Task: estimate the PET-OMat-S (machine-learned potential) result for neutral antisite As on the Al sublattice (site 5 of 6) in monoclinic Al6AsSb5 [Cm] (48-atom cell, chemical potentials of the pure elements).
Answer: defect formation energy 1.30 eV